{"formula": "V2PbSr2O8 (10-11) surface", "sg": "R3m", "xc": "r²SCAN+U", "remark": "perhaps lowered by a distortion", "surface energy [J/m²]": 0.6}